First-principles data

r²SCAN run on HfZrN2 (space group P-6m2) finished: density of states within about 0.4 eV of the Fermi energy = 0.244 states/eV per atom